Simulation summary

## InGa7N7As (Pm), V_N^× center (site 6 of 7), cell size N_atoms = 32
r2SCAN results
mean outward shift of the defect site's first shell of neighbours: 0.280 Å
largest shift of a host atom: 2.607 Å

## Ti2WCo9 (R3m), Ti_Co^× center (site 2 of 3), cell size N_atoms = 36
r2SCAN results
mean outward shift of the defect site's first shell of neighbours: 0.053 Å
largest shift of a host atom: 0.181 Å

## TiVSi4 (C2/m), v_Si^× center (next to 4 Si, 1 Ti and 3 V), cell size N_atoms = 36
r2SCAN results
mean outward shift of the defect site's first shell of neighbours: -0.025 Å
largest shift of a host atom: 0.203 Å

## La3LuO6 (R-3), V_O^× center (site 1 of 2), cell size N_atoms = 40
r2SCAN results
mean outward shift of the defect site's first shell of neighbours: 0.096 Å
largest shift of a host atom: 0.159 Å

## Au6CuInSn8 (P-3m1), V_Au^× center (next to 1 Au and 6 Sn), cell size N_atoms = 48
r2SCAN results
mean outward shift of the defect site's first shell of neighbours: -0.279 Å
largest shift of a host atom: 0.437 Å

## TiRhCuAl (F-43m), V_Cu^× center, cell size N_atoms = 32
r2SCAN results
mean outward shift of the defect site's first shell of neighbours: -0.065 Å
largest shift of a host atom: 0.133 Å

## SmRh (Pm-3m), neutral Rh vacancy, 32-atom cell
PBEsol results
mean outward shift of the defect site's first shell of neighbours: -0.010 Å
largest shift of a host atom: 0.035 Å

## Ti2Ir9Ni (P4/mmm), Ir_Ti^× center, cell size N_atoms = 48
r2SCAN results
mean outward shift of the defect site's first shell of neighbours: -0.013 Å
largest shift of a host atom: 0.034 Å

## BaCu2GaSe4 (I-42m), Ga_Cu^× center, cell size N_atoms = 32
r2SCAN results
mean outward shift of the defect site's first shell of neighbours: -0.059 Å
largest shift of a host atom: 0.298 Å

## SrBiBS4 (P-1), S_Bi^× center, cell size N_atoms = 28
r2SCAN results
mean outward shift of the defect site's first shell of neighbours: -0.126 Å
largest shift of a host atom: 0.431 Å

## Fe2Te3Se (Pm), neutral Se-on-Te antisite (site 2 of 3), 24-atom cell
HSE06 results
mean outward shift of the defect site's first shell of neighbours: -0.061 Å
largest shift of a host atom: 0.096 Å

## MnCoPd6 (P4/mmm), V_Co^× center, cell size N_atoms = 32
r2SCAN results
mean outward shift of the defect site's first shell of neighbours: -0.006 Å
largest shift of a host atom: 0.021 Å